Computed values

Ti3MoC4 in C2/m, (010) surface, 7.6 Å film by r²SCAN → mean distance to the nearest neighbour 2.068 Å, distance between the film's outermost nuclei 6.204 Å, shortest distance between two atoms 1.993 Å